Calculated properties

We ran r2SCAN+rVV10 on Rh(111)/TiSi(110) and found that its equilibrium interfacial distance d_0 is 1.50 angstrom.
We ran r²SCAN on Au on amorphous HfO2 (remark: a learned potential made the glass) and found that its vacuum work function of the electrode cleaved from the insulator is 5.125 eV and its unrelaxed W_sep is 0.464 J m-2.
We ran r2SCAN+rVV10 with HSE06 band edges on P4/mmm FeNi(001) on I41/a SrWO4(001) (remark: this method failed a lab check: a barrier's change between two metals on one substrate) and found that its Schottky barrier to the conduction band is 1.66 eV and its Schottky barrier to the valence band is 4.29 eV.
When face-centered cubic Rh(100) on top of anosovite-type Ta3N5(110) is calculated with r2SCAN+rVV10 with HSE06 band edges (remark: this method failed a lab check: a barrier's change between two metals on one substrate), the Schottky barrier to the conduction band is 0.72 eV and the Schottky barrier to the valence band is 1.51 eV.
When the Si1−xGex (x = 0.375)/Si heterojunction on Si0.25Ge0.75(001) is calculated with HSE06 + SOC, the band offset CBM(second layer) − CBM(first layer) is -0.316 eV, the band offset VBM(first layer) − VBM(second layer) is 0.178 eV, the calculated energy gap of the first layer is 0.765 eV and the calculated energy gap of the second layer is 0.627 eV.
We ran r2SCAN+rVV10 with HSE06 band edges on tetragonal MgF2(110) on top of cubic TiNiSn(110) and found that its band offset VBM(film) − VBM(substrate) is -6.34 eV and its band offset CBM(film) − CBM(substrate) is 2.70 eV.
When the In0.0625Ga0.9375As0.625P0.375/AlxGa1−xAs (x = 0.1875) heterojunction on GaAs(001) is calculated with HSE06 + SOC, the band offset CBM(second layer) − CBM(first layer) is 0.005 eV, the band offset VBM(first layer) − VBM(second layer) is -0.016 eV, the calculated energy gap of the first layer is 1.545 eV and the calculated energy gap of the second layer is 1.534 eV.
We ran r2SCAN+rVV10 with HSE06 band edges on hexagonal Ti(0001) on top of hexagonal WSe2(0001) (remark: this method failed a lab check: a barrier's change between two metals on one substrate) and found that its Schottky barrier to the conduction band is 0.67 eV and its Schottky barrier to the valence band is 0.74 eV.
We ran r2SCAN+rVV10 on bilayer PbO (remark: this method failed a lab check: normal stiffness) and found that its normal stiffness per unit area is 44.7 GPa/nm.
We ran r2SCAN with HSE06 band edges on Ca3Cd on amorphous Al2O3 (remark: a learned potential made the glass; doubtful) and found that its Schottky barrier to the valence band is 5.195 eV.
When the YIn3/BeTe(001) metal-semiconductor junction is calculated with r²SCAN, the energy per unit interface area is -0.02 J m-2.
We ran r2SCAN+rVV10 on the tetragonal ZnSiAs2(110)/tetragonal SrAu2O4(110) interface and found that its ideal work of separation is 2.06 J m-2, its shortest film–substrate distance is 1.63 angstrom and its dipole-induced potential shift at the interface is 0.51 eV.
When the orthorhombic Cu3Sn(100)/B3 AlSb(110) interface is calculated with r2SCAN+rVV10, the shortest film–substrate distance is 2.45 angstrom and the dipole-induced potential shift at the interface is 0.32 eV.
When cubic Bi4Si3O12(110) on top of cubic LaAlO3(110) is calculated with r2SCAN+rVV10 with HSE06 band edges, the band offset VBM(film) − VBM(substrate) is 0.02 eV.
We ran HSE06 + SOC on AlP/Al0.25Ga0.75P on Al0.25Ga0.75P(110) and found that its band offset CBM(second layer) − CBM(first layer) is 0.466 eV, its band offset VBM(first layer) − VBM(second layer) is -0.438 eV, its calculated energy gap of the first layer is 2.208 eV and its calculated energy gap of the second layer is 2.236 eV.
When the cubic LaN(100)/tetragonal SnO(001) interface is calculated with r2SCAN+rVV10, the ideal work of separation is 0.49 J m-2, the shortest film–substrate distance is 3.58 angstrom and the dipole-induced potential shift at the interface is -0.84 eV.
When the HfRh/Ge(110) metal-semiconductor junction is calculated with r²SCAN, the energy per unit interface area is 0.27 J m-2.
When SnSe(010) [Cmcm] on top of orthorhombic MgB4(001) is calculated with r2SCAN+rVV10 with HSE06 band edges, the band offset VBM(film) − VBM(substrate) is -0.30 eV and the band offset CBM(film) − CBM(substrate) is -0.49 eV.
When F-43m TiPtSn(100) on Pnnm CaCl2(010) is calculated with r2SCAN+rVV10, the ideal work of separation is 0.61 J m-2, the shortest film–substrate distance is 2.43 angstrom and the dipole-induced potential shift at the interface is -0.13 eV.
When the Nb/InP(100) metal-semiconductor junction is calculated with r2SCAN with HSE06 band edges (remark: this method failed a lab check: a barrier's change between two contacts on one III–V crystal; this method failed a lab check: a barrier's change between two nitrides or other such compounds on Si or Ge), the Schottky barrier to the conduction band is 0.34 eV and the Schottky barrier to the valence band is 0.99 eV.
We ran r²SCAN on crystalline Hf3ZrC4 on amorphous HfSiO4 with 4.5 O/nm² between them (remark: a learned potential made the glass) and found that its vacuum work function of the electrode cleaved from the insulator is 4.511 eV.
We ran r2SCAN with HSE06 band edges on VIr on Si(111) (remark: this method failed its lab check) and found that its Schottky barrier to the conduction band is 0.68 eV and its Schottky barrier to the valence band is 0.44 eV.
When monoclinic HgCdO2(11-1) on top of trigonal La2O3(0001) is calculated with r2SCAN+rVV10 with HSE06 band edges, the band offset VBM(film) − VBM(substrate) is 0.16 eV and the band offset CBM(film) − CBM(substrate) is -3.27 eV.
When the YRh2/CdS(0001) metal-semiconductor junction is calculated with r2SCAN with HSE06 band edges (remark: this method failed its lab check), the Schottky barrier to the conduction band is -0.79 eV and the Schottky barrier to the valence band is 2.95 eV.